formula; symmetry; method; shear modulus G [GPa]; Young's modulus of elasticity [GPa]
K2Au3Si4O8; P6/mmm; r2SCAN meta-GGA; 20; 52
cubic Hf3Al3N; Fd-3m, #227; r2SCAN meta-GGA; 100; 247
tetragonal TaMnGa4Al2; P-4m2, #115; r2SCAN meta-GGA; 59; 150
trigonal LiBa2GaO4; P3_221, #154; r2SCAN meta-GGA; 37; 95